Calculated properties

Formula  Symmetry  Functional  CBM effective mass [m0]
AgIn4AlSe8  P-42m, #111  HSE06 hybrid DFT  0.17
CsK3Ag2As2  Pm, #6  HLE16  0.36
Zn3STe2  Imm2, #44  BEEF-vdW  0.10
In3PAs2  Cmc21, #36  r2SCAN meta-GGA  0.03